DFT results

When orthorhombic In11La5Pd6 (Cmmm) is calculated with DFT (r2SCAN), the average Bader volume of La is 23.5 Å3, the average Bader volume of Pd is 22.8 Å3 and the average Bader volume of In is 24.1 Å3.